HSE06 hybrid DFT gives Li2GaAlSe4 [I-42m] (remark: doubtful) a hole conductivity effective mass (directional harmonic mean) of 1.068 mₑ.

rVV10 gives H$_{2}$Pb$_{2}$Se$_{2}$BrCl [Cm] a hole conductivity effective mass (directional harmonic mean) of 0.806 mₑ and a maximum zone-centre phonon frequency ω$_{max}$ of the modelled cell of 2268 cm-1.